CoMnTe2 in P-4m2 / r2SCAN+rVV10 / maximum atomic magnetic moment μ_max: 3.87 Bohr magnetons / saturation magnetization: 0.00 T / energy change from FM to the most stable non-FM ordering: -136 meV per magnetic atom
Ag2VCO2F6 in P-1 / r2SCANh (remark: the magnetic order is undecided) / maximum atomic magnetic moment μ_max: 0.78 Bohr magnetons / saturation magnetization: 0.00 T / energy change from FM to the most stable non-FM ordering: 0.0 meV per magnetic atom
cobalt arsenide (CoAs) in Pnma / r2SCAN+rVV10 / maximum atomic magnetic moment μ_max: 0.36 Bohr magnetons / saturation magnetization: 0.15 T / unsigned degree of spin polarisation at EF: 49 % / energy change from FM to the most stable non-FM ordering: 10.8 meV per magnetic atom
Fe₂CoSb₃ in P6₃/mmc / r²SCAN / maximum atomic magnetic moment μ_max: 2.61 Bohr magnetons / saturation magnetization: 0.00 T / unsigned degree of spin polarisation at EF: 0.00 % / energy change from FM to the most stable non-FM ordering: -40 meV per magnetic atom